Simulation summary

HF-modified H:Si(100)-(2×1) (5.1 added HF/nm², originally one H per dimer atom), recoil ejection of H from the surface, outward normal impulse on an outermost hydrogen atom bound to 1 surface silicon atom, 1.18 nm² simulation cell at 0 K by r²SCAN molecular dynamics (remark: not checked against measurements) => estimated residual outward kinetic energy of H after escape, for a recoil energy of 4.345 eV 0.15 eV, estimated residual outward kinetic energy of H after escape, for a recoil energy of 5.693 eV 1.61 eV